Calculated properties

Task: estimate the WC result for a neutral vacancy on the Ga sublattice (site 4 of 4) in Ga4Al3AsSb6 in P1, no. 1 (supercell of 42 atoms) (remark: doubtful).
Answer: total spin moment ms of the cell 1.004 μ_B and highest spin moment of any atom 0.092 μ_B

Task: estimate the DFT (PBEsol) result for a P dopant on a S site (next to 2 Nb and 1 W) in a sheet of NbWSnS6 (site fraction 1/30).
Answer: work function 5.8 eV

Q: What does DFT (r2SCAN) give for a (010)-oriented surface of MgCd4Se5 in Cm, no. 8 (6.4 Å thick film)?
A: The EA is 3.8 eV.

Q: What does hybrid DFT (HSE06) give for chalcopyrite AgAlSe2?
A: The Voigt–Reuss–Hill shear modulus is 19.31 GPa, the modulus of elasticity (Hill average) is 52.05 GPa, the elastic constant C11 is 76.45 GPa, the elastic constant C12 is 47.69 GPa, the elastic constant C13 is 48.82 GPa and the elastic constant C33 is 68.58 GPa.

Task: estimate the HISS result for a (11-20)-oriented surface of TiCuAl2 in R-3m, no. 166 (4.2 Å thick film) (remark: doubtful: it includes the strain energy of another functional's geometry).
Answer: surface energy 1.4 J/m²

Q: What does hybrid DFT (HSE06) give for a (010)-oriented surface of MgCdSe2 in Cm, no. 8 (8.5 Å thick film)?
A: The nearest-neighbor distance averaged over all atoms is 2.550 angstrom, the distance between the top and bottom atomic planes of the slab is 6.836 angstrom and the shortest interatomic distance is 2.505 angstrom.

Q: What does DFT (LDA) give for a Pt dopant on an Ir site in Hf3Ir2CuAl3 in P31m, no. 157 (site fraction 1/6) (remark: doubtful: it includes the strain energy of another functional's geometry)?
A: The ΔE_sub is -0.3 eV.

Task: estimate the r2SCAN+D3(BJ) result for a (110)-oriented surface of Ca3Mg4Sc in P4/mmm, no. 123 (13.4 Å thick film).
Answer: work function 3.3 eV

Q: What does r2SCAN+D3(BJ)-ATM give for a neutral vacancy on the S sublattice (site 2 of 5) in Hf2Zr2S5Se3 in P3m1, no. 156 (36-atom cell, chemical potentials of the pure elements)?
A: The formation energy is 4.4 eV.

Task: estimate the r2SCAN+D3(BJ)-ATM result for Hf4AuSiC2 in Amm2.
Answer: mean atomic volume 16 A^3/atom

Task: estimate the HSE06@PBE result for a (100)-oriented surface of Ga2AlP3 in C2, no. 5 (17.3 Å thick film).
Answer: computed band-gap energy 1.8 eV

Task: estimate the DFT (PBEsol) result for the (100) surface of ZrVSe4 in P21 (11.1 Å film) (remark: doubtful: the cells may differ in a second way, such as a distortion that only some of them made, so their differences needn't come from the stated change).
Answer: surface energy 0.0 J/m²